Simulation summary

amorphous SiO2 with 4.1 OH/nm², reaction [C4H10O3P]* + Ru(chd)(CO)3 → [C4H10O3P]Ru(chd)(CO)2* + CO (Ru(chd)(CO)3 = tricarbonyl(1,3-cyclohexadiene)ruthenium) at a full inhibitor layer of butylphosphonic acid (bound by BuPO3H2 + OH* → PC4H10O3* + H2O; 3.4 per nm²), A = 1.45 nm² per cell by optB88-vdW//r2SCAN+rVV10 (remark: not checked against measurements; from a constrained structure, not a true saddle; one patch of a glass that a learned potential made; the slab has a lower form) → transition-state energy (relative to the separated reactants) 0.73 eV, activation barrier (from the adsorbed state) 1.73 eV
bare W(110), reaction Hf(NEtMe)4 → Hf(NEtMe)3* + NEtMe* (Hf(NEtMe)4 = tetrakis(ethylmethylamido)hafnium) at a full inhibitor layer of (dimethylamino)trimethylsilane (bound by SiMe3(NMe2) → SiC5H14N* + ½ H2; 2.0 per nm²), 1.48 nm² cell by r2SCAN+rVV10 (remark: not checked against measurements; the inhibitors move aside, over an unknown barrier) → transition-state energy (relative to the separated reactants) 1.55 eV, activation barrier (from the adsorbed state) 2.33 eV, shift of the transition-state energy by the inhibitor (inhibited less uninhibited surface, each at its best site) 4.82 eV, reaction energy (from the separated reactants to the adsorbed products) 0.73 eV